Calculations on the (100) surface of BaYMn2O5 [P4/mmm] (ending in BaYO2 over Mn2O3) with r²SCAN yield a work function of 1.31 eV.